compound; case; theory; remark; lowest thermodynamically stable charge state [e]
trigonal YOF; iron dopant on an yttrium site; HSE; this method missed its lab check; -2